Simulation summary

Task: estimate the r²SCAN result for CsRaF3 [R3c].
Answer: electronic contribution to the dielectric constant from r2SCAN 2.21

Q: What does r²SCAN give for Rb2KScF6 [P21/c]?
A: The electronic contribution to the dielectric constant from r2SCAN is 2.06.

Task: estimate the r²SCAN result for Bi2RbIF6 [C2, monoclinic].
Answer: electronic contribution to the dielectric constant from r2SCAN 3.56

Q: What does r²SCAN give for Al2LuLaO6 [R3, rhombohedral]?
A: The electronic contribution to the dielectric constant from r2SCAN is 4.10.

When BeO (P63mc) is measured, the electronic permittivity is 2.95 (square of refractive index).
Q: What does r²SCAN give for β-BeO?
A: The electronic contribution to the dielectric constant from r2SCAN is 2.88.

Q: What does r²SCAN give for Na2Po [Fm-3m]?
A: The electronic contribution to the dielectric constant from r2SCAN is 4.55.

Task: estimate the r²SCAN result for Lu2Sn2O7 [Fd-3m].
Answer: electronic contribution to the dielectric constant from r2SCAN 4.04

Task: estimate the r²SCAN result for Tl2TeCl6 [P2_1/c, monoclinic].
Answer: electronic contribution to the dielectric constant from r2SCAN 4.20